{"formula": "TiAl12", "sg": "Im-3", "xc": "DFT-r2SCAN", "interband ε2 (0.5 eV)": 132, "interband ε2 (0.75 eV)": 105, "interband ε2 (1 eV)": 92, "interband ε2 (1.25 eV)": 80, "interband ε2 (1.5 eV)": 65, "interband ε2 (2 eV)": 39}
{"formula": "PdNaH₂F₈", "sg": "P1̄", "xc": "r2SCAN+rVV10", "electron density of states mass [m_e]": 8.0, "effective density of conduction states at 300 K [per cm³]": 5.7e+20, "distance to the next conduction band of its spin [eV]": 2.46, "distance to the conduction bottom of the other spin [eV]": 2.32, "hole mass [m_e]": 6.0, "hole density of states mass [m_e]": 9.4}